Calculated properties

r²SCAN predicts that an In atom (bonded to 5 O and 1 H; to 6 O without the defect; 1.92 Å from the defect) at an O vacancy holding one H (charge -1; as H on metal; the missing O was bonded to 2 In and 1 Ga; nearest metals In at 1.9 Å, In at 2.0 Å, Ga at 2.8 Å, In at 3.4 Å and In at 3.4 Å) in amorphous In-Ga oxide (In:Ga = 2:1) (remark: not checked against measurements; a learned potential made the glass; it may ionize in a larger cell; metals trap two of the electrons, and in HSE06 such forms are almost never as stable as charge +1; includes a lasting rearrangement of the glass; without the cell's charged background, about 0.2 eV higher per unit of positive charge; with the core hole its sign may differ) has an In 1s binding energy shift without final-state effects, relative to the In average in the defect-free film of -0.14 eV and an In 1s binding energy shift in the initial-state approximation, relative to the same atom without the defect of 0.23 eV.